Simulation summary

RPBE gives pseudomorphic niobium on palladium (110) (remark: the same calculation in r2SCAN+rVV10 missed its lab check on wetting; the slab's magnetism may be an artefact) a layer 2 addition energy per atom, relative to the equilibrium bulk metal of 0.12 eV and a layer 3 addition energy per atom, relative to the equilibrium bulk metal of 0.09 eV. r2SCAN+rVV10 gives pseudomorphic copper on platinum (100) (remark: this method missed its lab check on wetting; the program warned about an electronic state) a layer 2 addition energy per atom, relative to the equilibrium bulk metal of 0.05 eV and a layer 3 addition energy per atom, relative to the equilibrium bulk metal of 0.01 eV. DFT-PBEsol gives a pseudomorphically strained Pb thin film on an adsorbate-free ZrN(100) substrate (remark: the same calculation in r2SCAN+rVV10 missed its lab check on wetting; a layer relaxed to another structure in this method) a layer 2 addition energy per atom, relative to the equilibrium bulk metal of 0.05 eV. DFT-PBEsol gives pseudomorphic copper on nickel (110) (remark: the same calculation in r2SCAN+rVV10 missed its lab check on wetting) a layer 2 addition energy per atom, relative to the equilibrium bulk metal of -0.03 eV and a subsurface burial energy of the first monolayer, per atom (negative if burial is favored) of 0.43 eV. r2SCAN+rVV10 predicts that pseudomorphic cobalt on silver (110) (remark: this method missed its lab check on wetting; two layers have merged into one denser, buckled layer; the reference is hcp Co, though this method puts fcc lower) has a layer 2 addition energy per atom, relative to the equilibrium bulk metal of 0.65 eV and a layer 3 addition energy per atom, relative to the equilibrium bulk metal of -0.03 eV. DFT-PBEsol predicts that pseudomorphic Ni on bare cubic TaN(100) (remark: the same calculation in r2SCAN+rVV10 missed its lab check on wetting; depends on the slab's thickness, as the crystal is unstable; a layer relaxed to another structure in this method; includes a change of the substrate itself; a soft, vacancy-free slab, unlike the real crystal; the slab's layers can slide, which moves energies by 0.2 eV) has a layer 2 addition energy per atom, relative to the equilibrium bulk metal of -0.03 eV. r2SCAN+rVV10 predicts that pseudomorphic Ir on Pd(111) (remark: this method missed its lab check on wetting; the program warned about an electronic state; the slab's magnetism may be an artefact) has a layer 2 addition energy per atom, relative to the equilibrium bulk metal of -0.03 eV and a layer 3 addition energy per atom, relative to the equilibrium bulk metal of -0.05 eV.